Calculated properties

crystal	space group	case	experimental value	theory	remark	result
Cs$_4$SnPb$_3$Br$_{12}$	Im$\bar{3}$m, no. 229	-	-	r2SCAN	-	m$_e$* 0.21 m₀
Sc2InN3	I4/mmm	(110) surface, 6.7 Å film	-	r2SCAN	-	VBM depth below vacuum 4.13 eV
L21 Ni$_2$MnIn	-	(110) surface, 4.2 Å thick film	-	RPBE	-	total magnetic moment per atom 1.14 Bohr magnetons per atom
monoclinic caustic soda	-	with +0.75% equibiaxial strain applied parallel to (010)	-	HSE06@PBE	-	calculated largest energy gap near the Fermi level 4.791 eV; calculated energy of the lowest unoccupied state relative to the highest occupied state 4.791 eV
CdSe	-	(10-10) film, about 8 Å thick, with S for the outermost Se	-	HSE06	-	electron affinity 4.14 eV
BaClBr	P4/nmm, no. 129	(100) surface, 12.3 Å thick film	-	PBE0@PBE	-	VBM depth below vacuum 8.56 eV
wurtzite GaN	P63mc	(10-10) surface, 11.2 Å film	bulk GaN (2H, P63mc): band gap 3.4 eV	r2SCAN	-	calculated bandgap energy 1.81 eV
SbTaSe$_4$	Cm, no. 8	-	-	PBE+D3(BJ)	-	avg. interlayer spacing 6.157 Å
Ge$_3$Si$_3$P$_4$As$_2$	Cm, no. 8	-	-	LDA	doubtful: it includes the strain energy of another functional's geometry	formation energy from the elements -0.05 eV/atom
Be$_{12}$Pt	I4/mmm, no. 139	neutral C in an interstitial position (C$_{i}$), calculated in a cell of 52 atoms	-	PBE	-	D(E) averaged from about 0.4 eV below to about 0.4 eV above E$_F$ 0.168 states/eV per atom
TiW	Cmmm, no. 65	(100) surface, 11.0 Å thick film	-	rev-vdW-DF2	-	D(E) averaged from about 0.2 eV below to about 0.2 eV above E$_F$ 1.285 states/eV per atom
face-centered cubic cobalt metal	-	(110) surface, 6.2 Å thick film	-	PBE	-	average nearest-neighbour interatomic distance 2.384 Å; film thickness (nucleus to nucleus) 4.731 Å; shortest interatomic distance 2.366 Å
Ga$_5$AlAs$_6$	P3m1, no. 156	Pb at the Ga position (Pb$_{Ga}$) (site 5 of 5), 1 out of 15	-	PBE+D3(BJ)	-	substitutional energy 1.55 eV
V2O2ClBr	Pmm2	sheet, 1 layer	-	PBE+D3(BJ)	-	total density of states (TDOS) at E$_F$ 0.830 states/eV per atom; spin polarization P close to the Fermi level 100 %; highest spin moment of any atom 1.906 μB
ordered Sc$_{0.6}$Al$_{0.4}$N	C2/m, no. 12	-	-	r2SCAN	-	D$_{calc}$ 4.177 g/cm^3; average nearest-neighbour interatomic distance 2.078 Å; unit-cell parameter a 9.591 Å; length of lattice vector b 4.402 Å; cell parameter along the c axis 6.772 Å; β (conventional cell) 134.0 degrees
wurtzite aluminium arsenide	P6$_3$mc, no. 186	(11$\bar{2}$0) surface, 4.0 Å thick film	bulk AlAs (F-43m): band gap 2.16 eV (298 K)	HSE06@PBE	-	calculated bandgap energy 2.75 eV
WTe2	R3m	sheet, 4 layers	-	PBE	doubtful	electron affinity 3.85 eV
Ba$_4$HfZrPb$_2$O$_{12}$	I4/mmm, no. 139	-	-	PBEsol	-	mean atomic volume 15.0 Å^3/atom
ordered Hf$_{0.5}$Zr$_{0.5}$O$_2$	Pc, no. 7	(010) surface, 15.1 Å thick film	-	SevenNet-0 (machine-learned potential)	-	surface energy per unit area 1.49 J/m²
KZnAs	P6$_3$/mmc, no. 194	neutral As-on-Zn antisite defect (As$_{Zn}$), calculated in a cell of 24 atoms	-	PBEsol	-	average displacement of first-nearest-neighbor atoms away from the defect site 0.140 Å; maximum atomic displacement in the host lattice 0.140 Å
HfZrGe$_2$O$_8$	I$\bar{4}$m2, no. 119	-	-	LDA	-	formation energy from the elements -2.91 eV/atom
dipotassium hexachlorotungstate	Fm$\bar{3}$m, no. 225	-	-	PBE	-	D(E) averaged from about 0.2 eV below to about 0.2 eV above E$_F$ 1.218 states/eV per atom
GeSi$_2$O$_6$	C2, no. 5	-	-	mBJ	-	calculated largest energy gap near the Fermi level 7.072 eV; calculated energy of the lowest unoccupied state relative to the highest occupied state 7.072 eV
Cs2HfCl6	Fm-3m	(111) surface, 17.9 Å film	-	LDA	-	VBM depth below vacuum 6.99 eV